Computed values

ScOF (Pmmn); HSE; theoretical minimum direct band gap 6.55 eV
RbBF₄ (F4̄3m); GGA-PBE; theoretical energy band gap 6.73 eV
Ba2C2S (P4/nmm), start: HSE06; G0W0 from HSE06; minimum direct G0W0 band gap (HSE06 starting point) 4.09 eV; G0W0 offset of the lowest direct gap above the band gap (HSE06 starting point) 0.25 eV
Li2CoSiO4 (I-4); r2SCAN+U; ρ_calc 3.33 g/cm³; energy relative to competing phases 21 meV per atom
Li4BaCaTe4 (P2/m); HSEsol; total magnetic moment per atom 0.00 μ_B/atom
wurtzite BeO (P6₃mc); GGA-PBE; total magnetic moment per atom 0.00 μ_B/atom
BiVI₅Br (P1); r2SCAN+rVV10; total magnetic moment per atom 0.25 μ_B/atom
Cs₃MoO₃ (R3̄), compare: mixture; GGA-PBEsol; volume calculated with the PBEsol functional 25.06 Å^3/atom; PBEsol formation energy -1.576 eV per atom